Computed values

With DD-r2SCAN, we obtain for Va_C in 4H-silicon carbide (in its lowest form at each charge) (remark: not checked against measurements) a transition level above valence band (+2/+1) of 1.78 eV, a pressure coefficient of the transition level's height above the valence band (+2/+1) of -6 meV/GPa and a pressure coefficient of the transition level's depth below the conduction band (+2/+1) of 9 meV/GPa.
With HSE06 on r2SCAN geometries, we obtain for an O atom (neighbours Ga at 1.85 Å (which has 3 O), Zn at 1.90 Å (3 O), Zn at 1.97 Å (4 O); 3.13 Å from the defect) at an O vacancy (charge +1; the missing O was bonded to 1 Ga and 2 Zn; nearest metals Ga at 1.7 Å, Zn at 2.0 Å, Zn at 2.1 Å, Zn at 3.0 Å and Ga at 3.5 Å) in In-Ga-Zn oxide (amorphous, 2:1:3 metal atomic ratio) (remark: not checked against measurements; a learned potential made the glass; this form is never the stable one in HSE06) an isotropic ¹⁷O hyperfine coupling of -38.7 MHz, a principal ¹⁷O hyperfine value (smallest in size) of -26.4 MHz, a principal ¹⁷O hyperfine value (middle in size) of -27.1 MHz and a principal ¹⁷O hyperfine value (largest in size) of -62.7 MHz.
Calculations on a 6-layer stack of H-MoTe2 in AbA BcB CaC AbA BcB CaC stacking (sites lettered from the bottom, anions in capitals) with HSE06 on r2SCAN+rVV10 geometries (remark: not checked against measurements) yield a mean electrostatic potential at layer 2's atoms minus layer 1's (from the bottom) of -43.4 mV, a mean electrostatic potential at layer 3's atoms minus layer 2's (from the bottom) of -53.2 mV, a mean electrostatic potential at layer 4's atoms minus layer 3's (from the bottom) of -53.4 mV, a mean electrostatic potential at layer 5's atoms minus layer 4's (from the bottom) of -53.5 mV and a mean electrostatic potential at layer 6's atoms minus layer 5's (from the bottom) of -59.2 mV.
Calculations on the aqueous oxidation of the Si-H bond of Si(OSiH3)(SiH3)(OH)-H (a cluster model of silicon with oxygen) by H2O2 (3 further explicit waters, etchant at 1 mol/L, multistep oxidation) with ωB97M-V/SMD//B3LYP-D4 (remark: this method missed its lab check; the change with temperature is unreliable) yield a Gibbs energy barrier at 80 °C (largest rise from the reactants or any minimum reached first) of 131.0 kJ/mol and a log10 of the Eyring rate per bond in s⁻¹ (80 °C, 1 mol/L of etchant) of -6.5.
With r2SCAN meta-GGA, we obtain for Si-for-W substitution at the (103)[010] symmetric tilt grain boundary in WSi2 with the C11b structure (one antisite atom per 1.00 nm²) (remark: not checked against measurements) a Rice-Wang change in the work of separation per antisite atom (negative if embrittling) (antisite atom at its most stable site on either fracture surface) of -3.58 eV, a change in the work of separation per area (antisite atom at its most stable site on either fracture surface) of -0.58 J/m² and a free-surface segregation energy from a substitutional site in bulk WSi2 (negative if bound) (antisite atom at its most stable site on either fracture surface) of -5.14 eV.
Calculations on thermal ALD of Ru on Ru(0001) from Ru(acac)2(CO)2, then NH3, then H2 (doses: 10 Pa for 2 s then 100 Pa for 10 s then 100 Pa for 10 s, with 5 s purges, acac: acetylacetonate) with a mean-field microkinetic model on optB88-vdW//rev-vdW-DF2 (worse than guessing on published processes) (remark: this model missed its lab check; the model has no sink for the precursor's carbon, so any that stays limits growth; no sign that the precursor is stable) yield a highest temperature of the ALD window (scanned from 50 to 400 °C) of 400 °C.
Calculations on Pt(MeCp)Me3 adsorbed on bare TiN(111), ending in Ti (coverage 1.08 per nm², intact) with vdW-DF2 (remark: the program warned about an electronic state; partly dissociated, with a bond stretched by over 18%; at best metastable, as a reacted form is lower in r2SCAN+rVV10) yield a shortest bond from adsorbate C to surface Ti of 2.11 Å.
Calculations on the gas-phase dissociative ionization e⁻ + AlH(SiMe3) → Al(SiMe3)⁺ + H + 2 e⁻ with CCSD(T)//ωB97X-D3(BJ) (remark: not checked against measurements) yield a thermochemical threshold energy at 0 K of 8.93 eV.
With r2SCAN meta-GGA, we obtain for a freestanding 0.48-nm-thick (111)-oriented thin film of Nb (niobium metal) (Im-3m) (5 atomic layers, 300 K, current along [10-1]) (remark: not checked against measurements) a ballistic conductance per width of 3.95 G₀/nm, a ballistic conductance per cross-sectional area of 0.639 ×10¹⁵ S/m², a ratio to the bulk's ballistic conductance per area of 0.346 and a ratio to the bulk's conductivity (at the same constant relaxation time) of 0.202.
With HISS, we obtain for interstitial H near the interface of SiO2 on Si(001) under 1.5% biaxial compression (0.5 Å into the amorphous SiO2 from interface 1, bonded to 1 Si at charge +1, bonded to 1 Si at charge -1, Fermi level at the VBM of Si, against H2 molecules) (remark: one site in one model; not checked against measurements) a formation energy (charge +1) of -0.86 eV.
With HSE06 hybrid DFT, we obtain for F_i–B_Si in quartz (silicon dioxide) (P3_221) (charge -1, spin 1/2, about C1 symmetry, nucleus: Si with 5 O at 1.64 to 1.84 Å, 1.84 Å from the atom with the most spin) a net spin on the atom (in its Voronoi cell) of -0.012 electrons, a net s spin on the atom (in its PAW sphere) of -0.006 electrons, a net p spin on the atom (in its PAW sphere) of -0.006 electrons and a net d spin on the atom (in its PAW sphere) of 0.002 electrons.
Calculations on SiF2(CH3)2 adsorbed on Mo(110) with rev-vdW-DF2 (remark: this method missed its lab check) yield an adsorption energy (negative if bound) of -0.45 eV and a formation energy (against CH4(g), SiH4(g), HF(g) and H2(g)) of -2.78 eV.
With PBE0-D3(BJ), we obtain for the gas-phase reaction InHI2 → InI2 + H (remark: not checked against measurements) a bond dissociation enthalpy at 298 K of 251.7 kJ/mol and a reaction entropy at 298 K and 1 bar of 115 J/(mol K).
With HSE06 hybrid DFT, we obtain for Ca_Zr in monoclinic zirconium dioxide (net spin 1 μB at charge -1 and 0 μB at charge -2) (remark: one charge is never the lowest (negative U); such values missed their lab check) an effective phonon energy (charge -1, along the -1/-2 configuration coordinate) of 36 meV, a relaxation energy (charge -2, from the geometry of charge -1) of 1.34 eV, a Huang Rhys factor (charge -2, from the geometry of charge -1) of 30, an effective phonon energy (charge -2, along the -1/-2 configuration coordinate) of 41 meV and an emission width at 0 K (electron capture at charge -1) of 0.59 eV.
With r2SCAN meta-GGA, we obtain for an O atom (bonded to 1 In and 2 Ga; 2.85 Å from the defect) at interstitial H (charge -1; as H on metal; nearest metals In at 1.8 Å, Ga at 2.4 Å, In at 2.6 Å, In at 3.2 Å and Zn at 3.4 Å) in In-Ga-Zn oxide (amorphous, 2:1:1 metal atomic ratio) (remark: such values missed their lab check; a learned potential made the glass; usually not the lowest form at this charge; includes a lasting rearrangement of the glass) a quadrupole coupling C_Q of ¹⁷O of 6.56 MHz and a field-gradient asymmetry η of 0.22.
With PBE0-D3(BJ)/SMD//B3LYP-D4, we obtain for attack by HF2⁻(aq) on the SiON model cluster Si(NHSiH3)(OSiH3)(OH)-NHSiH3 with rupture of the Si–N bond (3 further explicit waters, etchant at 1 mol/L, an alternative to the lowest path found, associative path) (remark: this method missed its lab check; ωB97M-V's Si-N barriers are far below those from measured etch rates) a Gibbs energy barrier at 25 °C (largest rise from the reactants or any minimum reached first) of 50.1 kJ/mol.